Computed values

Within DFT (r2SCAN), Cu-site Mg in Sr₂CuO₃ (Immm) (1 out of 5) is found to have a substitution energy of -2.65 eV.

AgPd₇ (C2/m) was studied in AM05, where its density of states within about 0.4 eV of the Fermi level equals 1.575 states/eV per atom.

Within DFT (r2SCAN), the (110) surface of AuZn4Ga (P4/mmm) (9.7 Å film) (remark: doubtful) is found to have a density of states within about 0.2 eV of the Fermi level of 0.261 states/eV per atom.

Within hybrid DFT (HSE06), the (112̄0) facet of TiNbC (R3m) (7.7 Å thick film) is found to have a work function of 3.10 eV.

Within hybrid DFT (HSE06), C-site O in Ti₂VCN₂ (I4mm) (1 out of 5) (remark: doubtful: it includes the strain energy of another functional's geometry) is found to have a substitution energy of -6.03 eV.

Within DFT (r2SCAN), Ti₂VSi₃ (Amm2) is found to have a density of states within about 0.2 eV of the Fermi level of 0.558 states/eV per atom.

Within DFT (r2SCAN), the (001) facet of CaSnF₆ (Fm3̄m) (4.2 Å thick film) is found to have a surface energy of 0.39 J/m².

Within vdW-DF3-opt1, the (100) facet of MoPt₂ (Immm) (6.9 Å thick film) is found to have a work function of 5.13 eV.

Mg₂ZnV₂O₈ (C2/m) was studied in r²SCAN+D3(BJ)-ATM, where its static permittivity equals 9.9.

Within r²SCAN+D3(BJ)-ATM, W-site Hf in TaW₂Mo₂ (R3̄m) (1 out of 14) (remark: doubtful) is found to have a substitution energy of 0.20 eV.

Within r²SCAN+rVV10, Ti-site Co in karrooite (MgTi₂O₅) (Cmcm) (1 out of 12) is found to have a net spin moment of the cell of 5 μB and a largest spin moment on one atom of 3.156 μB.

SrCa₃Zr₄O₁₂ (Pm) was studied in MS0 (remark: doubtful: it includes the strain energy of another functional's geometry), where its energy of mixing from SrZrO3 and CaZrO3 in the Pnma structure equals 6.380 meV/atom.